At the DFT-r2SCAN level, Te1 Zn1 shows a density of 5.60 g/cm³, an energy above competing phases of -403 meV/atom and a cohesive energy of 2.43 eV/atom. As measured, it has a density of 5.72 g/cm³ and a cohesive energy of 109 kcal/mol (ZnS type, atomization enthalpy at 298 K, thermochemical cycle).

According to r2SCAN+D4, Br5 O1 P1 S1 (space group P21/m) has a volume of 30.6 Å³/atom.

At the DFT-PBE level, Mn5Si3-type Zr5Si3 (space group P63/mcm) shows a density of 5.81 g/cm³, an energy above competing phases of 24 meV/atom, a cohesive energy of 6.41 eV/atom and a states at Fermi level of 0.41 per eV per atom. When it is measured, the density is 5.9 g/cm³.

At the DFT-r2SCAN level, B6 S1 (space group R-3m) shows a volume of 8.9 Å³/atom.